Sn4Sb3As (Pm-3m, No. 221) by PBE (remark: doubtful: the cell and its end members may not have kept one structure) -> enthalpy of mixing ΔH_mix from the Fm-3m end members SnAs and SnSb 26.01 meV atom⁻¹